With DFT (r2SCAN), we obtain for a Re$_{Ga}$ center in wurtzite GaN (No. 186) (charge +4) a Bader charge of N (mean over 4 atoms 1.8 Å from the defect's centre) of -1.35 e, a Bader charge of N (one atom 3.2 Å from the defect's centre) of -1.61 e and a Bader charge of Ga (mean over 12 atoms 3.3 Å from the defect's centre) of 1.62 e. With DFT (r2SCAN), we obtain for AlN (F-43m) a Bader charge of N (on the site beside 4 Al) of -2.40 e and a Bader charge of Al (on the site beside 4 N) of 2.40 e. With r²SCAN on r²SCAN+rVV10 geometries, we obtain for an N atom (bonded to 2 C and Si, and to Hf of the surface) of intact adsorbed SiH3(NiPr2) on bare m-HfO$_{2}$($\bar{1}$11) surface (coverage 0.76 per nm²) (remark: at best metastable, as a reacted form is lower) a Bader charge of N (ground state) of -1.42 e, a Bader charge of N (with the core hole, counting its charge) of -1.28 e and an adsorbate's gain of Bader electrons with the core hole (which overstates the charge transfer) of 0.20.